At the r2SCAN with HSE06 band edges level, a Sc interstitial (Sc_i) in calcite-type scandium orthoborate (in the growth regime where the defect forms most readily) shows a midgap formation energy of 1.75 eV.
At the r2SCAN meta-GGA level, the 197Au Mössbauer spectrum of Ti4Pd3Au2 in C2/m shows a QS(Au) of -0.58 mm/s, an EFG tensor eigenvalue V_zz for Au of -5.34 ×10²¹ V/m² and an asymmetry parameter of the electric field gradient at Au of 0.37.